First-principles data

1. clean Co(0001), surface Co atom (bonded to 9 Co, and to In of the adsorbate; level with the adsorbate-free surface's top heavy atom; one of 2 alike) beside the adsorbed product of the step InMe3 → InMe2* + Me*, surface coverage 1.19 nm⁻²: RPBE ΔSCF on r2SCAN+rVV10 geometries (remark: its lab check passed, but had no case like this; its calibration, in a metal, may not carry over; the product may have lower forms; about the mean of a spin-split line) core-level Co 2p3/2 binding energy (from the Fermi level, calibrated to one measured line) 778.18 eV